compound & symmetry & case & method & remark & formation energy with Fermi level in mid gap [eV] \\
\hline
delafossite CuAlO2 & R-3m, no. 166 & carbon substituting for oxygen, Δμ at the growth limit of lowest defect ΔH_f & r2SCAN with HSE06 band edges & - & 7.13 \\
Au(SeO3)Cl & P-1 & interstitial Au, in equilibrium with the phases into which the crystal would decompose & r2SCAN+rVV10 with HSE06 band edges & further charges may be stable & 0.28 \\
BiSb3Se6 & P21/m, no. 11 & nitrogen substituting for selenium, Wyckoff position 2e (0.61, 0.25, 0.44), at the chemical potential limit most favorable to the defect & r2SCAN+rVV10 with HSE06 band edges & - & 2.44 \\
A-type Y2O3 & P-3m1 & C on O's site, site 1a at 0 0 0, in the growth that favours it most & r2SCAN with HSE06 band edges & further charges may be stable & 2.81 \\
monoclinic ZnAs2 & - & carbon substituting for arsenic, Wyckoff position 4e (0.07, 0.74, 0.89), at the chemical potential limit most favorable to the defect & r2SCAN with HSE06 band edges & - & 2.19 \\
Cd4ZnTe5 & R3m & F on Te's site, site 3a at 0 0 0.15, in the growth that favours it most & r2SCAN+rVV10 with HSE06 band edges & - & 1.33 \\
InAlSb2 & R3m, no. 160 & antimony-on-aluminum antisite, Δμ at the growth limit of lowest defect ΔH_f & r2SCAN+rVV10 with HSE06 band edges & - & 1.43 \\
Nd2Ti2O5S2 & I4/mmm & O on S's site, in the growth that favours it most & r2SCAN with HSE06 band edges & - & 0.66 \\
Ag2ZnSnS4 & I-42m & S vacancy, in the growth that favours it most & r2SCAN with HSE06 band edges & further charges may be stable & 1.29 \\
Hf2N2Se & P63/mmc, no. 194 & sulfur substituting for nitrogen, Δμ at the growth limit of lowest defect ΔH_f & r2SCAN with HSE06 band edges & - & 1.49 \\
half-Heusler ZrNiSn & F-43m, no. 216 & indium substituting for tin, Δμ at the growth limit of lowest defect ΔH_f & r2SCAN with HSE06 band edges & - & 0.28 \\
CaZn3O4 & Cm, no. 8 & zinc-on-calcium antisite, Δμ at the growth limit of lowest defect ΔH_f & r2SCAN with HSE06 band edges & Its formation energy is below zero at every Fermi level, so either the crystal takes up this defect in bulk, or a competing phase that would limit it isn't listed & -1.00 \\
LiCl·H2O & Cmcm, no. 63 & interstitial lithium, Δμ at the growth limit of lowest defect ΔH_f & r2SCAN with HSE06 band edges & further charges may be stable & 1.14 \\
In6TeO12 & R-3, no. 148 & nitrogen substituting for oxygen, Wyckoff site 18f, x = 0.03, y = 0.18, z = 0.88, optimal growth conditions for forming this defect & r2SCAN with HSE06 band edges & - & 4.07 \\
CsNaTe & P4/nmm & interstitial Cs, in the growth that favours it most & r2SCAN+rVV10 with HSE06 band edges & - & 0.34 \\
CdZn4Se5 & I-4m2 & Al on Zn's site, site 4e at 0 0 0.39, in the growth that favours it most & r2SCAN with HSE06 band edges & - & -0.35 \\